Task: estimate the MACE-MPA-0 (machine-learned potential) result for Hf4Si2CN (P-3m1).
Answer: C44 117.8 GPa, ν_H 0.269, v_L (polycrystal) 5.017 km/s, polycrystalline transverse sound velocity 2.822 km/s and θ_D from the mean sound velocity 376.5 K